DFT results

According to RPBE ΔSCF on r2SCAN+rVV10 geometries, a surface Ta atom (bonded to H and 4 N, and to Si of the adsorbate; 0.5 Å below the adsorbate-free surface's top heavy atom; one of 2 alike) beside reacted SiH3 (split into SiH (on N and Ta) and 2 × H (on Ta)) on distorted form of the adsorbate-free c-TaN(100) surface (coverage 0.65 per nm²) (remark: its lab check passed, but had no case like this; the thin slab distorts; the surface is metastable, as it has a lower form; the slab is probably too thin, so it may be 0.4 eV off; its calibration, in a metal, may not carry over; other products may be lower) has a Ta 4f7/2 BE (vs. E$_F$, one-point calibration to experiment) of 22.97 eV.